Simulation summary

* YSc4Ir5 [P4/mmm], Mg dopant on a Sc site (8-fold site), substituted fraction x = 1/16: SOGGA11 theoretical energy gap between occupied and unoccupied states 0.000 eV
* MgMn2P2O8F2 [P-1], neutral Mn vacancy (site 2 of 2), 30-atom cell: DD-RSH-CAM theoretical energy gap between occupied and unoccupied states 0.879 eV, net spin magnetic moment per cell 5 μB, maximum atom-resolved spin moment 3.576 μB
* cotunnite HfO2, Pd dopant on a Hf site, substituted fraction x = 1/8: GGA-PBEsol theoretical energy gap between occupied and unoccupied states 1.818 eV
* In2Ga4PSb5 [P3m1], Sn dopant on a Sb site (site 1 of 5), substituted fraction x = 1/20: HSE theoretical energy gap between occupied and unoccupied states 0.000 eV